Simulation summary

When Ca2TiSnO6 (space group Fm-3m) is calculated with rigid-ion Morse (force field), the compression modulus is 168 GPa. When Ca4PCl5 (space group C2/m) is calculated with r2SCAN, the compression modulus is 25 GPa. When MoZn2 (space group R-3m) is calculated with PET-MAD-S 1.6 (machine-learned potential) (remark: doubtful: the cell is unstable against strain in DFT), the compression modulus is 133 GPa. When MnTaGaC (space group P-3m1) is calculated with PBEsol, the compression modulus is 192 GPa. When ordered Mg0.2Cd0.8O (space group I-4) is calculated with PBEsol, the compression modulus is 108 GPa. When B4P2AsSb (space group Pmm2) is calculated with GFN1-xTB (tight binding), the compression modulus is 147 GPa. When Sc2ZnO4 (space group R3m) is calculated with SOGGA11, the compression modulus is 134 GPa. We ran HSE06 on HgSbO2I (space group P2_1/m) (remark: doubtful: it relaxed to a cell whose proportions differ from the given one's by over 8%) and found that its compression modulus is 11 GPa. We ran PET-OMAD-S (machine-learned potential) on CaAl2SiSn (space group P3m1) and found that its compression modulus is 51 GPa. We ran PET-OMAD-S (machine-learned potential) on YScCu2Ga2 (space group P-3m1) and found that its compression modulus is 87 GPa. When H2InI5 (space group P1) is calculated with rVV10, the compression modulus is 10 GPa. When AgMnAlTe3 (space group Cm) is calculated with PET-OMat-S+D3(BJ) (machine-learned potential) (remark: not the ground state), the compression modulus is 47 GPa. We ran rVV10 on Sn2TeSe5S (space group Cm) and found that its compression modulus is 32 GPa. We ran PBEsol on LiNiO2 (space group P2_1/c) and found that its compression modulus is 132 GPa. We ran PBEsol on InRhPdZn (space group F-43m) and found that its compression modulus is 169 GPa. We ran PET-OMat-S (machine-learned potential) on Ti5Cr (space group P4/mmm) and found that its compression modulus is 103 GPa. When BaCuGe3 (space group I4mm) is calculated with MACE-MPA-0 (machine-learned potential), the compression modulus is 56 GPa. When La3YO8 (space group Cm) is calculated with PBEsol, the compression modulus is 109 GPa. When NiAgCu2 (space group P2/m) is calculated with EAM (force field), the compression modulus is 114 GPa. We ran PBEsol on IrRhCuSi (space group F-43m) and found that its compression modulus is 271 GPa. When Cu3InGa2Te6 (space group Cm) is calculated with PET-OMAD-S (machine-learned potential), the compression modulus is 50 GPa. We ran PET-OMat-S (machine-learned potential) on AgCd2GaTe4 (space group I-42m) and found that its compression modulus is 37 GPa. We ran BEEF-vdW on Ca3SiO5 (space group P-43m) and found that its compression modulus is 96 GPa. When Ca2Pt2Ga (space group Immm) is calculated with HSE06, the compression modulus is 83 GPa.